Computed values

interstitial O near the interface of Al2O3 on cation-terminated In0.5Ga0.5As(001), 9.0 Å into the In0.5Ga0.5As from interface 2, the lower cation-terminated (001) face of In0.5Ga0.5As against Al2O3, bonded to 1 As + 1 Ga at charge 0, bonded to 2 Ga + 2 In at charge -2, Fermi level at the VBM of In0.5Ga0.5As, against O2 molecules
functional: HISS
remark: one site in one model; its depth differs with its charge; not checked against measurements
defect formation energy in charge state -2: 1.51 eV

O vacancy in the vicinity of the a-Al₂O₃/a-ZrO₂ interface, 1.9 Å into the amorphous Al2O3 from interface 1, at a site bonded to 3 Al, Fermi level at the VBM of amorphous ZrO2, against O2 molecules
functional: DFT-HSE06
remark: one site in one model; includes a wider rearrangement of the stack; not converged with the cell's size; not checked against measurements
defect formation energy in charge state 0: 6.21 eV

HCOO adsorbed on Ru(0001) precovered with 5.9 CO per nm², 1.02 nm² cell
functional: optB88-vdW//rev-vdW-DF2
remark: the same calculation in rev-vdW-DF2 missed its lab check on clean surfaces
formation energy (gas-phase references: H₂O, CH₄, H₂): 0.53 eV
change in adsorption energy relative to the clean surface (positive = weaker binding): -0.01 eV

CHOH on F/Rh(111) at an F precoverage of 9.9 atoms/nm², 1.01 nm² cell
functional: RPBE//rev-vdW-DF2
remark: the same calculation in rev-vdW-DF2 missed its lab check on clean surfaces
formation energy (gas-phase references: CH₄, H₂O, H₂): 1.54 eV
change in adsorption energy relative to the clean surface (positive = weaker binding): -0.37 eV

F on O's site in amorphous Ga-Zn oxide (Ga:Zn = 1:2), at an O site originally bonded to Ga at 1.77 Å, Zn at 1.90 Å, Zn at 1.96 Å, Fermi level at the conduction band minimum, against ½F2 and ½O2
functional: HISS
remark: a learned potential made the glass; not checked against measurements; one site in one model
formation energy in charge state +1: -0.15 eV

CHCHCHC on N/Ir(111) at an N precoverage of 3.9 atoms/nm², 1.03 nm² cell
functional: optB88-vdW//rev-vdW-DF2
remark: the same calculation in rev-vdW-DF2 missed its lab check on clean surfaces
ΔEf [CH₄(g)/H₂(g) reference]: 4.57 eV
change in adsorption energy relative to the clean surface (positive = weaker binding): 0.84 eV

Al(CH₃)₂ adsorbed on Al/Ni-terminated NiAl(110) precovered with 3.0 (EtCp) per nm², 1.64 nm² cell
functional: optB88-vdW//rev-vdW-DF2
remark: the same calculation in rev-vdW-DF2 missed its lab check on clean surfaces
formation energy relative to Al(s), CH₄(g) and H₂(g): 0.79 eV

interstitial O atom in the vicinity of the a-Al₂O₃/a-InGaZn₄O₇ interface, 1.4 Å into the amorphous Al2O3 from interface 2, bonded to 2 Al + 1 In at charge +1, bonded to 2 Al + 1 In at charge -2, Fermi level at the VBM of amorphous InGaZn4O7, against O2 molecules
functional: DFT-r2SCAN
remark: one site in one model; the defect moves or rebonds away from this site; not checked against measurements
defect formation energy in charge state -2: 2.15 eV

SiH on Mo₃Si(110) with Si termination and an C precoverage of 8.9 per nm², 1.35 nm² cell
functional: rev-vdW-DF2
remark: this method missed its lab check on clean surfaces; the surface itself rearranges; the layer rearranges into a higher form than its reference, and a lower one may exist; may include a further rebuilding of the surface
ΔEf [SiH₄(g)/H₂(g) reference]: 0.01 eV

ZrHCpCl2 adsorbed on Al-terminated D023-ZrAl3(110)
functional: optB88-vdW//rev-vdW-DF2
remark: the same calculation in rev-vdW-DF2 missed its lab check
energy of formation from Zr(s), CH₄(g), HCl(g) and H₂(g): -0.59 eV

interstitial oxygen in amorphous indium zinc oxide (In:Zn = 5:1), at a site where it rests at charge 0 as a peroxide ion, with O bonded to Zn at 2.02 Å, Zn at 2.04 Å, In at 2.26 Å, and O bonded to In at 2.14 Å, In at 2.15 Å, Fermi level at the conduction band minimum, against ½O2
functional: DD-PBE0
remark: a learned potential made the glass; not checked against measurements, and a related check on crystals missed; a single hole may be bound too weakly; one site in one model; includes a lasting rearrangement of the glass
formation energy in charge state -1: 0.00 eV

SiH3SiH2 adsorbed on Ru/Si-terminated CsCl-type RuSi(110) precovered with 16.5 Ru per nm², 0.97 nm² cell
functional: r²SCAN+rVV10//rev-vdW-DF2
remark: the same calculation in rev-vdW-DF2 missed its lab check on clean surfaces; may include the slab's own magnetism; the program warned about an electronic state; an adsorbed state may be short-lived
ΔEf [SiH₄(g)/H₂(g) reference]: -2.67 eV

hydrogen interstitial (H_i) in the vicinity of the bixbyite In₂O₃(001)–amorphous Al₂O₃ interface, 2.6 Å into the bixbyite In2O3 from interface 2, bonded to 1 O at charge +1, bonded to 1 Al + 1 In at charge -1, Fermi level at the VBM of bixbyite In2O3, against H2 molecules
functional: DFT-HSE06
remark: one site in one model; not checked against measurements
defect formation energy in charge state +1: -2.75 eV
defect formation energy in charge state 0: 2.65 eV

O vacancy in the vicinity of the a-SiO₂/a-ZrO₂ interface, 4.1 Å into the amorphous SiO2 from interface 2, at a site bonded to 2 Si, Fermi level at the VBM of amorphous ZrO2, against O2 molecules
functional: DFT-HSE06
remark: one site in one model; not checked against measurements
defect formation energy in charge state +1: 4.25 eV
defect formation energy in charge state 0: 5.56 eV

Hf(HN(CH3)2)(N(CH3)2)2(NH2)Cp adsorbed on Hf/N-terminated HfN(100)
functional: r²SCAN+rVV10//rev-vdW-DF2
remark: the same calculation in rev-vdW-DF2 missed its lab check
energy of formation from Hf(s), CH₄(g), NH₃(g) and H₂(g): 5.87 eV

N on Si's site near the interface of pseudomorphic Si0.75Ge0.25 on Si(001), 2.4 Å into the Si0.75Ge0.25 from interface 1, at a site bonded to 4 Si, Fermi level at the VBM of Si0.75Ge0.25, against N2 molecules and Si
functional: DFT-HSE06
remark: one site in one model; not checked against measurements
defect formation energy in charge state +1: 1.54 eV
defect formation energy in charge state 0: 1.70 eV
defect formation energy in charge state -1: 2.30 eV